Calculated properties

| compound | space group | system | theory | remark | density of states within about 0.4 eV of the Fermi level [states/eV per atom] |
|---|---|---|---|---|---|
| NiCu₅Al₂ | P4/mmm | - | r2SCAN+rVV10 | - | 0.357 |
| Ge₃Si₆C | Imm2 | neutral missing germanium atom (VGe) (site 3 of 3), 50 atoms per supercell | AM05 | doubtful: the average over energy may be far from the value at the Fermi level itself, and can even change the other way | 0.080 |
| Cu₃AsS₄ | P-43m | - | HISS | - | 0.086 |
| LaNiCu₁₁ | P-1 | neutral missing copper atom (VCu) (next to 12 Cu, 1 La and 1 Ni), 26 atoms per supercell | r2SCAN meta-GGA | - | 0.368 |
| V₄MoRh₅ | P4/mmm | titanium-for-vanadium substitution (Ti_V) (site 1 of 2), doped with 25% titanium | r2SCAN meta-GGA | - | 0.987 |
| ReAl₁₂ | Im-3 | - | r2SCAN-L | - | 0.246 |
| Ti₅Si₃ (pentatitanium trisilicide) | P6₃/mcm | cobalt-for-silicon substitution (CoSi), 1 in every 12 substituted | r2SCAN+rVV10 | - | 0.732 |
| Sc₄SbTe₃ | Cmmm | arsenic-for-antimony substitution (AsSb), 1 in every 4 substituted | HSE12 | - | 0.449 |